First-principles data

Crystal  Symmetry  Functional  Elastic stiffness C11 [GPa]  Elastic stiffness C12 [GPa]  Elastic stiffness C13 [GPa]  Elastic stiffness C33 [GPa]  Elastic stiffness C44 [GPa]  Elastic stiffness C14 [GPa]
Br12 Ni1 Sc7  R-3  r2SCAN+rVV10  62.7  17.4  16.1  63.6  21.0  2.8